First-principles data

We ran PBEsol ΔSCF on r2SCAN+rVV10 geometries on a Cl atom (bonded to 3 Pt of the surface) of the adsorbed product of the step HfCl4 → HfCl3* + Cl* on pristine platinum (111) substrate (θ = 0.94 nm⁻²) (remark: not checked against measurements; the program warned about the relaxation's electronic state; the product may have lower forms) and found that its Cl 2p3/2 CLS vs. Hf-bonded Cl in gas-phase HfCl4 (WF of the adsorbate-free surface added) is -1.69 eV.
When the reaction Rh(Me-amd)* + H* → Rh* + HMe-amd* on Si-terminated MnP-type RhSi(011) (axes b < a < c) (HMe-amd: N,N'-dimethylacetamidine, Me-amd: N,N'-dimethylacetamidinate) is calculated with harmonic transition-state theory on optB88-vdW//rev-vdW-DF2 (remark: the same calculation in rev-vdW-DF2 missed its lab check on barriers; the saddle is only one stage's, and another may be higher; DFT didn't follow the whole path), the log10 of the forward rate coefficient in s⁻¹ per surface site at 200 °C, for unit coverages of the reactants is 3.2, the log10 of the forward rate coefficient in s⁻¹ per surface site at 300 °C, for unit coverages of the reactants is 4.8, the log10 of the forward rate coefficient in s⁻¹ per surface site at 400 °C, for unit coverages of the reactants is 6.0 and the log10 of the reverse rate constant in s⁻¹ at 300 °C, per site at unit coverages is 9.3.
We ran ωB97X-D3(BJ) on gaseous CoCl(CO)3 (name: tricarbonylchlorocobalt) (remark: a ground state's spin is unsure) and found that its zero-point energy is 0.656 eV, its ω_min (harmonic) is 47 cm-1 and its max. harmonic vib. freq. is 2244 cm-1.
We ran ωB97M-V/SMD//B3LYP-D4 on transition state 2 of the aqueous-phase Sn(OH)3-OSn(OH)3 + HF reaction (Sn–O scission, cluster model of SnO2) (2 further explicit waters, etchant at 1 mol/L, a path on which the metal first binds the new group; at this point: Sn-O breaks) and found that its Sn-O Wiberg bond order (bond to the leaving group) is 0.04, its intrinsic atomic orbital partial charge on the central tin atom is 2.03 e and its IAO atomic charge on the departing O atom is -0.91 e.